CoBaF4 (I4/mcm) by r2SCAN+U -> electron mass (in the ab plane) 5.8 m_e, electron mass (along c) 4.2 m_e
Ga4RuCo2Y (R-3m), 99Ru Mössbauer parameters by r2SCAN -> isomer shift against Ru metal (Ru) -0.51 mm/s, quadrupole coupling (Ru) -0.25 mm/s, field gradient Vzz (Ru) -3.27 ×10²¹ V/m², field gradient's asymmetry (Ru) 0.18